DFT results

vdW-DF-cx predicts that Cd2 La1 Mg4 Y1 (space group P4/mmm, tetragonal) (remark: doubtful: it includes the strain energy of another functional's geometry) has a formation enthalpy of -0.15 eV atom⁻¹.
PBEsol gives Ag2SiSTe2 (space group Cmc21) a formation enthalpy of -0.11 eV atom⁻¹.